Computed values

r2SCAN+rVV10 run on tetragonal Tl₃CoCl₅ (I4/mcm), neutral Tlᵢ, 36-atom host supercell finished: total spin moment per cell = 11 μ_B, maximum local spin moment = 2.429 μ_B